Computed values

SnO2 (P42/mnm) with Ge on 2.08% of the Sn sites (5.7×10²⁰ cm⁻³), periodic array of neutral dopants, at the undoped r2SCAN lattice, no spin-orbit coupling by LAK on r²SCAN geometries (remark: the same calculation in HSE06 missed its lab check) → theoretical ΔE_g on doping (host-like band edges) -0.074 eV
SnO2 (P42/mnm) with Ce on 2.08% of the Sn sites (5.7×10²⁰ cm⁻³), periodic array of neutral dopants, at the undoped r2SCAN lattice, no spin-orbit coupling by r2SCAN (remark: the same calculation in HSE06 missed its lab check) → theoretical ΔE_g on doping (host-like band edges) 0.129 eV
InGaZnO4 (R3m) with Zr on 6.25% of the In sites (7.7×10²⁰ cm⁻³), crystal with Ga and Zn in separate layers, periodic array of neutral dopants, at the undoped r2SCAN lattice, no spin-orbit coupling by r2SCAN (remark: the same calculation in HSE06 missed its lab check) → theoretical ΔE_g on doping (host-like band edges) 0.039 eV
phosphorus-doped SiGe (F-43m) with a dopant concentration of 8.7×10²⁰ atoms/cm³ (3.7% of the silicon replaced), ordered alloy, periodic array of neutral dopants, at the undoped r2SCAN lattice, no spin-orbit coupling by r2SCAN (remark: the same calculation in HSE06 missed its lab check) → theoretical ΔE_g on doping (host-like band edges) 0.003 eV
InGaZnO4 (space group R3m) doped with 3.1×10²¹ cm⁻³ Nb on 25% of the In sites, crystal with Ga and Zn in separate layers, periodic array of neutral dopants, at the undoped r2SCAN lattice, site symmetry 3m, no spin-orbit coupling by r2SCAN (remark: the same calculation in HSE06 missed its lab check; another form is close in energy, and other methods may prefer it; dopant states pin the Fermi level, so the carrier count is an estimate) → theoretical ΔE_g on doping (host-like band edges) 0.157 eV
boron-doped SiGe (F-43m) with a dopant concentration of 3.7×10²⁰ atoms/cm³ (1.56% of the silicon replaced), ordered alloy, periodic array of neutral dopants, at the undoped r2SCAN lattice, no spin-orbit coupling by r2SCAN (remark: the same calculation in HSE06 missed its lab check) → theoretical ΔE_g on doping (host-like band edges) -0.010 eV
P-doped SnO2 (P42/mnm, 6.25% of Sn sites substituted, 1.7×10²¹ cm⁻³), periodic array of neutral dopants, at the undoped r2SCAN lattice, no spin-orbit coupling by TASK on r²SCAN geometries (remark: the same calculation in HSE06 missed its lab check) → theoretical ΔE_g on doping (host-like band edges) -0.535 eV
F-43m phase of SiGe with Bi-for-Ge substitution at 6.25% of the Ge positions (doping level 1.5×10²¹ cm⁻³), ordered alloy, periodic array of neutral dopants, at the undoped r2SCAN lattice, no spin-orbit coupling by TASK on r²SCAN geometries (remark: the same calculation in HSE06 missed its lab check) → theoretical ΔE_g on doping (host-like band edges) -0.173 eV
P6_3mc GaN with a substitutional Te_N concentration of 9.2×10²⁰ cm⁻³ (2.08% of N sites), periodic array of neutral dopants, at the undoped r2SCAN lattice, no spin-orbit coupling by TASK on r²SCAN geometries (remark: the same calculation in HSE06 missed its lab check) → theoretical ΔE_g on doping (host-like band edges) -0.150 eV
germanium-doped InP (F-43m) with a dopant concentration of 6.1×10²⁰ atoms/cm³ (3.12% of the phosphorus replaced), periodic array of neutral dopants, at the undoped r2SCAN+rVV10 lattice, no spin-orbit coupling by r2SCAN (remark: the same calculation in HSE06 missed its lab check) → theoretical ΔE_g on doping (host-like band edges) -0.106 eV
InGaZnO4 (space group R3m) doped with 3.1×10²¹ cm⁻³ W on 25% of the In sites, crystal with Ga and Zn in separate layers, periodic array of neutral dopants, at the undoped r2SCAN lattice, no spin-orbit coupling by TASK on r²SCAN geometries (remark: the same calculation in HSE06 missed its lab check; dopant states pin the Fermi level, so the carrier count is an estimate) → theoretical ΔE_g on doping (host-like band edges) 0.317 eV
F-43m phase of InAs with Ge-for-As substitution at 6.25% of the As positions (doping level 1.1×10²¹ cm⁻³), periodic array of neutral dopants, at the undoped r2SCAN+rVV10 lattice, no spin-orbit coupling by r2SCAN (remark: the same calculation in HSE06 missed its lab check) → theoretical ΔE_g on doping (host-like band edges) -0.037 eV
Fd-3m diamond containing 1.4×10²¹ cm⁻³ of substitutional N (0.781% of all C sites), periodic array of neutral dopants, at the undoped r2SCAN lattice, site symmetry 3m, no spin-orbit coupling by HSE06 on r²SCAN geometries (remark: not checked against measurements; other states lie between the host-like edges) → theoretical ΔE_g on doping (host-like band edges) -0.056 eV, theoretical energy gap between the highest occupied and lowest unoccupied bands of the doped cell on the k-point mesh 2.091 eV
SiC (polytype 3C, space group F-43m, dopant Sb, C-site dopant occupancy 6.25%, concentration 3.0×10²¹ cm⁻³), periodic array of neutral dopants, at the undoped r2SCAN lattice, no spin-orbit coupling by TASK on r²SCAN geometries (remark: the same calculation in HSE06 missed its lab check) → theoretical ΔE_g on doping (host-like band edges) -0.982 eV
SnO2 (P42/mnm) with Si on 6.25% of the Sn sites (1.7×10²¹ cm⁻³), periodic array of neutral dopants, at the undoped r2SCAN lattice, no spin-orbit coupling by LAK on r²SCAN geometries (remark: the same calculation in HSE06 missed its lab check) → theoretical ΔE_g on doping (host-like band edges) -0.285 eV
InGaZnO4 (space group R3m) doped with 3.1×10²¹ cm⁻³ Zr on 25% of the In sites, crystal with Ga and Zn in separate layers, periodic array of neutral dopants, at the undoped r2SCAN lattice, no spin-orbit coupling by TASK on r²SCAN geometries (remark: the same calculation in HSE06 missed its lab check) → theoretical ΔE_g on doping (host-like band edges) 0.096 eV
germanium (space group Fd-3m) with a substitutional bismuth concentration of 1.4×10²¹ atoms/cm³ (3.12 at.%), periodic array of neutral dopants, at the undoped r2SCAN lattice, no spin-orbit coupling, conduction band edge taken at L by TASK on r²SCAN geometries (remark: the same calculation in HSE06 missed its lab check; the band edge that is followed isn't the host's outermost in this method) → theoretical ΔE_g on doping (host-like band edges) -0.087 eV
3C-SiC (F-43m) with Ge on 6.25% of the Si sites (3.0×10²¹ cm⁻³), periodic array of neutral dopants, at the undoped r2SCAN lattice, no spin-orbit coupling by r2SCAN (remark: the same calculation in HSE06 missed its lab check) → theoretical ΔE_g on doping (host-like band edges) 0.025 eV
β-Ga2O3 (C2/m) with Si on 1.67% of the Ga sites (6.3×10²⁰ cm⁻³), periodic array of neutral dopants, site beside 4 O, at the undoped r2SCAN lattice, no spin-orbit coupling by LAK on r²SCAN geometries (remark: the same calculation in HSE06 missed its lab check) → theoretical ΔE_g on doping (host-like band edges) -0.006 eV
crystalline silicon (Fd-3m) with 7.7×10²⁰ cm⁻³ of bismuth impurities occupying 1.56% of the lattice sites, periodic array of neutral dopants, at the undoped r2SCAN lattice, no spin-orbit coupling by r2SCAN (remark: the same calculation in HSE06 missed its lab check) → theoretical ΔE_g on doping (host-like band edges) -0.058 eV
heavily Sb-doped Si3Ge (P-4m2) with 0.694% substitution on the Si sublattice (2.5×10²⁰ cm⁻³), ordered alloy, periodic array of neutral dopants, site beside 2 Si and 2 Ge, at the undoped r2SCAN lattice, site symmetry mm2, no spin-orbit coupling by r2SCAN (remark: the same calculation in HSE06 missed its lab check; another form is close in energy, and other methods may prefer it) → theoretical ΔE_g on doping (host-like band edges) -0.013 eV
Cl-doped In2O3 (Ia-3, 4.17% of O sites substituted, 1.9×10²¹ cm⁻³), periodic array of neutral dopants, at the undoped r2SCAN lattice, no spin-orbit coupling by HSE06 on r²SCAN geometries (remark: this method missed its lab check) → theoretical ΔE_g on doping (host-like band edges) -0.124 eV
In2O3 (Ia-3) with Hf on 6.25% of the In sites (1.9×10²¹ cm⁻³), periodic array of neutral dopants, site beside 6 O, at the undoped r2SCAN lattice, site symmetry 2, no spin-orbit coupling by r2SCAN (remark: the same calculation in HSE06 missed its lab check; another form is close in energy, and other methods may prefer it) → theoretical ΔE_g on doping (host-like band edges) 0.174 eV
ZnO (P63mc) with H on 2.78% of the O sites (1.2×10²¹ cm⁻³), periodic array of neutral dopants, at the undoped r2SCAN lattice, site symmetry 3m, no spin-orbit coupling by LAK on r²SCAN geometries (remark: the same calculation in HSE06 missed its lab check; another form is close in energy, and other methods may prefer it) → theoretical ΔE_g on doping (host-like band edges) 0.210 eV
InGaZnO4 (space group R3m) doped with 3.1×10²¹ cm⁻³ S on 6.25% of the O sites, crystal with Ga and Zn in separate layers, periodic array of neutral dopants, site beside 1 Ga and 3 Zn, at the undoped r2SCAN lattice, site symmetry 3m, no spin-orbit coupling by HSE06 on r²SCAN geometries (remark: this method missed its lab check; another form is close in energy, and other methods may prefer it) → theoretical ΔE_g on doping (host-like band edges) -0.450 eV
substitutionally doped 2H-WSe2 (P63/mmc, Nb on W, site fraction 12.5%, N_Nb = 2.0×10²¹ cm⁻³), bulk layered crystal, periodic array of neutral dopants, at the undoped r2SCAN+rVV10 lattice, no spin-orbit coupling by r²SCAN on r²SCAN+rVV10 geometries (remark: the same calculation in HSE06 missed its lab check) → theoretical ΔE_g on doping (host-like band edges) -0.086 eV
InGaZnO4 (space group R3m) doped with 1.4×10²¹ cm⁻³ Be on 11.1% of the Zn sites, crystal with Ga and Zn in separate layers, periodic array of neutral dopants, at the undoped r2SCAN lattice, no spin-orbit coupling by r2SCAN (remark: the same calculation in HSE06 missed its lab check) → theoretical ΔE_g on doping (host-like band edges) 0.084 eV
P6_3mc ZnO with a substitutional Sb_Zn concentration of 5.9×10²⁰ cm⁻³ (1.39% of Zn sites), periodic array of neutral dopants, at the undoped r2SCAN lattice, site symmetry 3m, no spin-orbit coupling by LAK on r²SCAN geometries (remark: the same calculation in HSE06 missed its lab check; another form is close in energy, and other methods may prefer it) → theoretical ΔE_g on doping (host-like band edges) 0.303 eV
Ge (Fd-3m) with Ga on 0.463% of the Ge sites (2.0×10²⁰ cm⁻³), periodic array of neutral dopants, at the undoped r2SCAN lattice, no spin-orbit coupling, conduction band edge taken at L by r2SCAN (remark: the same calculation in HSE06 missed its lab check; the band edge that is followed isn't the host's outermost in this method) → theoretical ΔE_g on doping (host-like band edges) -0.011 eV
P6_3mc GaN with a substitutional Se_N concentration of 9.2×10²⁰ cm⁻³ (2.08% of N sites), periodic array of neutral dopants, at the undoped r2SCAN lattice, no spin-orbit coupling by HSE06 on r²SCAN geometries (remark: this method missed its lab check) → theoretical ΔE_g on doping (host-like band edges) -0.094 eV
R3m phase of InGaZnO4 with zirconium impurities occupying 6.25% of the gallium lattice sites (7.7×10²⁰ per cm³), crystal with Ga and Zn in separate layers, periodic array of neutral dopants, at the undoped r2SCAN lattice, no spin-orbit coupling by r2SCAN (remark: the same calculation in HSE06 missed its lab check) → theoretical ΔE_g on doping (host-like band edges) 0.061 eV
silicon (space group Fd-3m) with a substitutional boron concentration of 1.5×10²¹ atoms/cm³ (3.12 at.%), periodic array of neutral dopants, at the undoped r2SCAN lattice, no spin-orbit coupling by LAK on r²SCAN geometries (remark: the same calculation in HSE06 missed its lab check) → theoretical ΔE_g on doping (host-like band edges) -0.015 eV